Simulation summary

With DFT (LDA), we obtain for the LaScAl2 (110) surface (P4/mmm) (10.0 Å film) a density of states within about 0.2 eV of the Fermi level of 0.731 states/eV per atom.

With DFT (PBEsol), we obtain for lithium on the gallium site (LiGa) in Sc6InGa (P4/mmm) (1 in 4) a density of states within about 0.4 eV of the Fermi level of 1.390 states/eV per atom.

Calculations on gold on the iridium site (AuIr) in ZrTaIr2 (P4/mmm) (1 in 16) with PET-OMat-S (machine-learned potential) yield a substitution energy of 1.09 eV.

Calculations on Pt3RhAl4 (Im-3m) with DFT (r2SCAN) yield a density of states within about 0.4 eV of the Fermi level of 0.431 states/eV per atom.

With DFT (r2SCAN), we obtain for the (11-20) surface of CaYRh4Sn2 (P-6m2) (6.7 Å film) a density of states within about 0.2 eV of the Fermi level of 0.556 states/eV per atom.

With optB88-vdW, we obtain for CsMgAgS2 (Cmme) a volume of 27.2 Å³/atom.

With optB88-vdW, we obtain for Lu2SnCl2 (P-3m1) a lowest optical phonon at the zone centre (negative if imaginary) of 66.30 cm⁻¹.

With PET-OMAD-S (machine-learned potential), we obtain for platinum on the silicon site (PtSi) in B20 ruthenium monosilicide (1 in 16) a substitution energy of 3.04 eV.